Calculated properties

bare Cu(111) vs. β-Si3N4(0001) (6.0 nm⁻² OH, 6.0 nm⁻² NH), initial uptake of (cyclopentadienyl)trimethoxohafnium with no inhibitor, precursor gas at 10 Pa by transition-state theory on optB88-vdW//r2SCAN+rVV10 (no better than guessing on published processes) (remark: r2SCAN+rVV10 missed its lab check on sticking probabilities; first steps on ideal surfaces, not a film's selectivity; the limits are for a further step that takes 1 s or no time; the slab has a lower form; this approach missed its lab check on selectivity) => lower limit of the base-10 logarithm of the rate of uptake on Cu(111) relative to that on hydroxylated Si3N4 at 150 °C -5.4, lower limit of the base-10 logarithm of the rate of uptake on Cu(111) relative to that on hydroxylated Si3N4 at 350 °C -6.8